Br2Cl4RuTl2 (C2/m, No. 12)
functional: r2SCAN+rVV10
formation energy: -0.94 eV/atom

AgNSc2Ti (P4/mmm, No. 123)
functional: r²SCAN
volume: 16.2 Å³/atom

YIr6Si4 (P-6m2)
functional: r²SCAN
colour CIELAB (L*): 75
colour CIELAB (a*): 0.00
colour CIELAB (b*): 4
colour CIELAB (C*): 4

Au5Mg6Pt (Immm, No. 71)
functional: r²SCAN
nearest neighbours (Mg–Pt): 2.76 Å
nearest neighbours (Mg–Au): 2.79 Å

Ba2GaO6Ta (R-3m, No. 166)
functional: r²SCAN
electrons per atom (filled shells, Ba 5p): 5.9
band centre from the valence band top (filled shells, Ba 5p): -10.41 eV
electrons per atom (filled shells, Ga 4s): 0.5
band centre from the valence band top (filled shells, Ga 4s): -6.04 eV
electrons per atom (filled shells, Ga 4p): 0.8
band centre from the valence band top (filled shells, Ga 4p): -3.67 eV

BiCTi2 (Pmmn, No. 59)
functional: r2SCAN+rVV10
states at the Fermi level per eV per atom of its element (Ti 3d): 0.54
states at the Fermi level per eV per atom of its element (C 2p): 0.047
states at the Fermi level per eV per atom of its element (Bi 6s): 0.026
states at the Fermi level per eV per atom of its element (Bi 6p): 0.23

Hf4Ir3Mo (I4/mmm, No. 139)
functional: r²SCAN
mean interband ε2 from 800 to 2500 nm: 28

Co2Ge2Th (I4/mmm, No. 139)
functional: r²SCAN
shear modulus: 75.1 GPa
Young's modulus: 192 GPa
Poisson ratio: 0.28
density: 9.86 g/cm³
hydrostatic bulk modulus: 143 GPa
universal anisotropy index: 0.02

EuNi2PSi (I4mm, No. 107)
functional: r²SCAN
mean Bader charge (Eu): 1.37 e
mean Bader charge (Ni): -0.24 e
mean Bader charge (Si): 0.08 e
mean Bader charge (P): -0.98 e

AlCrPa (C2/m, No. 12)
functional: r²SCAN
electrons per atom (filled shells, Al 3p): 1.9
band centre from the Fermi level (filled shells, Al 3p): -2.32 eV

Cl5FRb2U (Cm, No. 8)
functional: r2SCAN+U
electrons per atom (filled shells, Cl 3p): 5.4
band centre from the valence band top (filled shells, Cl 3p): -2.62 eV
electrons per atom (filled shells, F 2p): 5.4
band centre from the valence band top (filled shells, F 2p): -5.01 eV

Rb2SiTeSeS (C2/m)
functional: r2SCAN+rVV10
field gradient Vzz (S): -12.8 ×10²¹ V/m²
field gradient's asymmetry (S): 0.55
quadrupole coupling size (S): 21.4 MHz
highest NQR line (S): 11.2 MHz